compound & space group & system & functional & remark & share of antisites at 1000 K by a learned potential's cluster expansion [%] \\
\hline
Ti$_{2}$Cu & I4/mmm, tetragonal & pair: Cu Ti & PET-MAD, in a cluster expansion on structures that the potential relaxed and DFT didn't & from a poor fit & 0.4 \\